DFT results

crystal; space group; case; method; remark; result
ZrHfO4; Pc; zirconium-site yttrium adjacent to hafnium-site tantalum (Y_Zr–Ta_Hf), ordered phase of the alloy, minimum-energy defect configuration at each q; HSE06; not checked against measurements; "change in formation energy at a hydrostatic volume change of -1.5% (charge 0) 61 meV; change in formation energy at a hydrostatic volume change of +1.5% (charge 0) -64 meV; change in formation energy at -2% biaxial strain in the (001) plane (charge 0) 96 meV; change in formation energy at +2% biaxial strain in the (001) plane (charge 0) -126 meV; change in formation energy at -1% strain under uniaxial stress along [100] (charge 0) 17 meV; change in formation energy at +1% strain under uniaxial stress along [100] (charge 0) -20 meV"
GaF3(01-12) with a single extra GaF3 formula unit; -; reaction Ga(PMe3)2* + 3 F* → GaF3(PMe3)2(g) at the added Ga atom (originally bonded to 6 F), 2.01 nm² surface cell; ωB97M-V//r²SCAN+rVV10; "not checked against measurements; a state may be metastable"; desorption energy of the etch product 3.85 eV
CH3O adsorbed on Rh(211) precovered with 1.7 (Cp) per nm²; -; 1.78 nm² cell; RPBE//rev-vdW-DF2; "the same calculation in rev-vdW-DF2 missed its lab check on clean surfaces; the search may have missed a lower arrangement of the layer"; formation energy (against CH4(g), H2O(g) and H2(g)) 1.22 eV
(0001) face of beta-Si3N4 bearing 6.0 chlorine atoms and 6.0 NH groups per square nanometer; -; etch step (*N)2(*NH)SiCl + HF(g) + HF(g) → (*N)2SiClF + *NH2 + HF(g) (HF breaking the Si-N back bond (to *NH), with a second HF as the proton's relay), 1.50 nm² surface cell; HSE06-D3(BJ)//r²SCAN+rVV10; "not checked against measurements; the path runs on past a lower adduct"; "reaction energy (from the separated reactants to the separated products) 1.43 eV; reaction energy (from the separated reactants to the adsorbed products, before desorption) 1.18 eV; desorption energy of the gaseous product 0.26 eV"